Simulation summary

| formula | system | method | remark | result |
|---|---|---|---|---|
| (101)-oriented alpha-cristobalite SiO₂ with 4.9 Q3 Si-OH surface sites per nm² | band of the O-H stretch of weakly hydrogen-bonded OH bonded to Si (one mode per cell) at the reacting site after the step O-Ru(C5H5)(CO)2* + H2O → O-Ru(OH)(CO)2* + CpH (earlier: RuCpEt(CO)2 binds at O-H and loses Et as C2H6), cell area 1.6 nm² | rev-vdW-DF2 | such values missed their lab check in r2SCAN+rVV10; the product may have lower forms | harmonic wavenumber 3556 cm-1 |
| OH-covered monoclinic HfO₂(-111) (2.3 terminal OH nm⁻², 2.3 bridging OH nm⁻²) | band of the O-H stretch of hydrogen-bonded OH bonded to two Hf (2 modes per cell) at the reacting site before the step O-H* + Si2Cl6 → O-Si(SiCl3)Cl2* + HCl (SiCl3 = trichlorosilyl), cell area 1.3 nm² | PBEsol | such values missed their lab check in r2SCAN+rVV10 | harmonic wavenumber (intensity-weighted mean) 2684 cm-1 |
| clean Si(001)-(2×1) surface | band of the wag of BH2 bonded to Si and Sn (one mode per cell) at the reacting site after the step BH3(g) → BH2* + H* (at the two atoms of one dimer (bare Si and bare Sn)), cell area 2.4 nm² | r2SCAN+rVV10 | the product may have lower forms | harmonic wavenumber 745 cm-1; harmonic wavenumber with D in place of H 600 cm-1 |
| amorphous InGaZnO₄ slab bearing 6.9 OH per square nanometer of surface | band of the O-H stretch of OH bonded to Ga and In (one mode per cell) at the reacting site before the step O-H* + O-AlMe2* → (O)2AlMe* + CH4 (earlier: AlMe3 monomer binds at O-H and loses Me as CH4), cell area 1.2 nm² | PBEsol | such values missed their lab check in r2SCAN+rVV10; one small patch, and a learned potential made the glass | harmonic wavenumber 3687 cm-1 |
| (0001) surface of β-Si₃N₄ bearing 6.0 NH₂ and 6.0 NH per square nanometer | band of the rock of NH2 bonded to Si (3 modes per cell) at the reacting site before the step N-H* + Ru(EtCp)(dmpd) → N-Ru(EtCp)* + Hdmpd (dmpd = 2,4-dimethylpentadienyl), cell area 1.5 nm² | PBEsol | such values missed their lab check in r2SCAN+rVV10 | harmonic wavenumber (intensity-weighted mean) 874 cm-1 |
| clean Ru(0001) surface | band of the antisymmetric C-H stretch of CH3 bonded to O (2 modes per cell) at the reacting site before the step OMe* → H2C=O* + H* (earlier: OMe is adsorbed alone), cell area 1.0 nm² | PBEsol | such values missed their lab check in r2SCAN+rVV10 | harmonic wavenumber (intensity-weighted mean) 3028 cm-1 |
| hydroxylated α-Al₂O₃(0001) surface with 15.3 bridging OH groups per nm² | band of the rock of CH3 bonded to O (4 modes per cell) at the reacting site after the step O-H* + SiPh(OMe)3 → O-SiPh(OMe)2* + MeOH, cell area 1.4 nm² | r2SCAN+rVV10 | such values missed their lab check in r2SCAN+rVV10; the product may have lower forms | harmonic wavenumber (intensity-weighted mean) 1201 cm-1; harmonic wavenumber with D in place of H 927 cm-1 |
| clean Mo(110) surface | band of the symmetric Mo-C stretch of CH bonded to two C and two Mo (mixed with the Mo-C stretch of CH bonded to two C and Mo; skeletal bend at CH bonded to two C and two Mo; one mode per cell) at the reacting site after the step RuCp2 → Ru(C5H5)* + C5H5*, cell area 1.1 nm² | r2SCAN+rVV10 | such values missed their lab check in r2SCAN+rVV10; the product may have lower forms | harmonic wavenumber 354 cm-1; harmonic wavenumber with D in place of H 346 cm-1 |